Q: What does r²SCAN+D3(BJ)-ATM give for the Bi2MgSr2(1 1 0) surface [Cmc2_1, #36] (18.8-Å-thick slab)?
A: The ionisation energy is 3.03 eV.

Task: estimate the r2SCAN result for a (010)-oriented slab of GaNaK2As2 (≈7 Å thick, K → Cs substitution at the outermost K sites).
Answer: ionisation energy 1.46 eV

Task: estimate the HLE16 result for a 2D sheet of plumboselite (Pb3SeO5) [Cmc2_1, #36] (2-layer slab).
Answer: ionisation energy 6.33 eV

Q: What does PBEsol give for the HfZnN2(11-20) surface [R-3m, #166] (13.2-Å-thick slab)?
A: The ionisation energy is 4.32 eV.

Q: What does r²SCAN+rVV10 give for the (11-20) surface of HgZn2Se2Te [P3m1] (4.2 Å film)?
A: The ionisation energy is 5.75 eV.

Q: What does r2SCAN give for the VZnO3(0 0 1) surface [P-1, #2] (5.0-Å-thick slab)?
A: The ionisation energy is 5.30 eV.

Q: What does HSE06 give for the (100) surface of gamma-TeO2 [P212121] (4.3 Å film)?
A: The ionisation energy is 6.86 eV.

Task: estimate the r2SCAN result for a 2D sheet of ZrTeSe4 [P2/m, #10] (number of layers: 1).
Answer: ionisation energy 5.81 eV